Crystal  System  Theory  Remark  Result
clean Ru(0001) surface  reaction HfCp2Me2 → C12H15Hf* + H* (by C-H scission; HfCp2Me2 = bis(cyclopentadienyl)dimethylhafnium) at a full inhibitor layer of (dimethylamino)trimethylsilane (bound by SiMe3(NMe2) → SiC5H14N* + ½ H2; 1.9 per nm²), 1.57 nm² cell  optB88-vdW//r²SCAN+rVV10  not checked against measurements; the inhibitors move aside, over an unknown barrier  ΔE_TS (vs. separated reactants) -0.01 eV; activation energy E_a referenced to the adsorbed state 0.74 eV; transition-state energy difference between the inhibited and uninhibited surfaces (inhibited − uninhibited, each at its best site) 0.95 eV; ΔE_rxn (separated reactants → adsorbed products) -0.81 eV
bare W(110)  reaction MoF6 → MoF5* + F* at a full inhibitor layer of aniline (bound by aniline → C6H6N* + ½ H2; 2.7 per nm²), 1.48 nm² cell  optB88-vdW//r²SCAN+rVV10  not checked against measurements; from a constrained structure, not a true saddle  ΔE_TS (vs. separated reactants) -1.80 eV; activation energy E_a referenced to the adsorbed state 0.34 eV; transition-state energy difference between the inhibited and uninhibited surfaces (inhibited − uninhibited, each at its best site) 0.91 eV
bare TiN(100)  reaction Mo(CO)6 → Mo(CO)5* + CO* at a full inhibitor layer of acetylacetone (enol) (bound by Hacac → C5H7O2* + ½ H2; 3.4 per nm²), less one molecule per cell,, 1.78 nm² cell  optB88-vdW//r²SCAN+rVV10  not checked against measurements; the top may be a constrained point on the way into the layer  ΔE_TS (vs. separated reactants) 0.02 eV; activation energy E_a referenced to the adsorbed state 0.54 eV; transition-state energy difference between the inhibited and uninhibited surfaces (inhibited − uninhibited, each at its best site) 0.83 eV
clean Cu(110) surface  reaction Ru(EtCp)2 → Ru(EtCp)* + EtCp* (Ru(EtCp)2 = bis(ethylcyclopentadienyl)ruthenium) at a full inhibitor layer of (dimethylamino)trimethylsilane (bound by SiMe3(NMe2) → SiC5H14N* + ½ H2; 1.9 per nm²), 1.08 nm² cell  rev-vdW-DF2//r²SCAN+rVV10  not checked against measurements; a surface atom is drawn up, over an unknown barrier; from a constrained structure, not a true saddle; the inhibitors move aside, over an unknown barrier  ΔE_TS (vs. separated reactants) 3.23 eV; activation energy E_a referenced to the adsorbed state 3.93 eV; transition-state energy difference between the inhibited and uninhibited surfaces (inhibited − uninhibited, each at its best site) 3.02 eV
clean Mo(110) surface  reaction C2F3O* + H2 → C2HF3O + H* at a full inhibitor layer of CF3COOH (bound by CF3COOH → C2OF3* + O* + ½ H2; 3.9 per nm²), 1.54 nm² cell  rev-vdW-DF2//r²SCAN+rVV10  r2SCAN+rVV10 missed its lab check on layers' densities and losses; a lower path may exist  ΔE_TS (vs. separated reactants) 0.24 eV; largest barrier from any local minimum along the path 0.08 eV
a-HfO₂ with an OH site density of 6.7 sites/nm²  reaction O-H* + Hf(NMe2)4 → O-Hf(NMe2)3* + HNMe2 (Hf(NMe2)4 = tetrakis(dimethylamido)hafnium) at a full inhibitor layer of phenylphosphonic acid (bound by PhPO3H2 + OH* → PC6H5O3* + H* + H2O; 3.3 per nm²), less one molecule per cell,, 1.19 nm² cell  rev-vdW-DF2//r²SCAN+rVV10  not checked against measurements; one patch of a glass that a learned potential made  ΔE_TS (vs. separated reactants) -0.15 eV; activation energy E_a referenced to the adsorbed state 0.70 eV; transition-state energy difference between the inhibited and uninhibited surfaces (inhibited − uninhibited, each at its best site) 1.52 eV; ΔE_rxn (separated reactants → adsorbed products) -0.98 eV; overall energy change of reaction from isolated reactants to isolated products -2.06 eV
pristine amorphous Al₂O₃  reaction HfCl4 → HfCl3* + Cl* at a full inhibitor layer of aniline (bound by aniline → C6H6N* + H*; 2.7 per nm²), less one molecule per cell,, 1.11 nm² cell  HSE06-D3(BJ)//r²SCAN+rVV10  not checked against measurements; one patch of a glass that a learned potential made  ΔE_TS (vs. separated reactants) -1.11 eV; activation energy E_a referenced to the adsorbed state 1.00 eV; transition-state energy difference between the inhibited and uninhibited surfaces (inhibited − uninhibited, each at its best site) 1.68 eV; ΔE_rxn (separated reactants → adsorbed products) -2.11 eV
NH₂/H-terminated Si(100)-(2×1) (one of each per dimer, all NH₂ on the same side of the dimer row)  reaction N-H* + Ru(EtCp)2 → N-Ru(EtCp)* + EtCpH (Ru(EtCp)2 = bis(ethylcyclopentadienyl)ruthenium) at a full inhibitor layer of butanethiol (bound by BuSH + NH2* → C4H9S* + NH3; 3.4 per nm²), less one molecule per cell,, 1.18 nm² cell  optB88-vdW//r²SCAN+rVV10  not checked against measurements  ΔE_TS (vs. separated reactants) 1.84 eV; ΔE_rxn (separated reactants → adsorbed products) 1.11 eV; overall energy change of reaction from isolated reactants to isolated products 1.41 eV
amorphous MoO3 with 4.1 OH per nm² (a model of molybdenum's native oxide)  reaction [C4H9S]* + Ru(tmm)(CO)3 → [C4H9S]Ru(tmm)(CO)2* + CO (Ru(tmm)(CO)3 = tricarbonyl(trimethylenemethane)ruthenium) at a full inhibitor layer of butanethiol (bound by BuSH + OH* → C4H9S* + H2O; 4.1 per nm²), 1.46 nm² cell  optB88-vdW//r²SCAN+rVV10  not checked against measurements; from a constrained structure, not a true saddle; one patch of a glass that a learned potential made  ΔE_TS (vs. separated reactants) 1.35 eV; activation energy E_a referenced to the adsorbed state 2.33 eV
dehydrated amorphous SiO₂ with 1.4 free OH groups per nm² and strained, exposed Si atoms  reaction HfCl4 → HfCl3* + Cl* at a full inhibitor layer of (dimethylamino)trimethylsilane (bound by SiMe3(NMe2) → SiC3H9* + C2H6N*; 0.7 per nm²), 1.45 nm² cell  rev-vdW-DF2//r²SCAN+rVV10  not checked against measurements; one patch of a glass that a learned potential made; the slab has a lower form  ΔE_TS (vs. separated reactants) -0.03 eV; activation energy E_a referenced to the adsorbed state 0.75 eV; transition-state energy difference between the inhibited and uninhibited surfaces (inhibited − uninhibited, each at its best site) 0.57 eV; ΔE_rxn (separated reactants → adsorbed products) -1.11 eV
2×1 reconstruction of the Si₀.₅Ge₀.₅ (100) surface terminated with one hydrogen per dimerized atom  reaction Ge-H* + MoF6 → Ge-MoF5* + HF, 1.22 nm² cell  optB88-vdW//r²SCAN+rVV10  r2SCAN+rVV10 missed its lab check on barriers; a higher saddle may lie on the way; one random arrangement of the alloy; the path was followed in a higher electronic state  ΔE_TS (vs. separated reactants) 0.76 eV
pristine NiAl(110)  reaction [C4H9S]* + Ru(EtCp)2 → EtCp* + [C4H9S]Ru(EtCp) (Ru(EtCp)2 = bis(ethylcyclopentadienyl)ruthenium) at a full inhibitor layer of butanethiol (bound by BuSH → C4H9S* + ½ H2; 6.5 per nm²), less one molecule per cell,, 0.92 nm² cell  optB88-vdW//r²SCAN+rVV10  not checked against measurements; a lower path may exist; an inhibitor lifts off the surface, over an unknown barrier; from a constrained structure, not a true saddle; the reference layer relaxed to a lower form  ΔE_TS (vs. separated reactants) 5.23 eV; activation energy E_a referenced to the adsorbed state 6.26 eV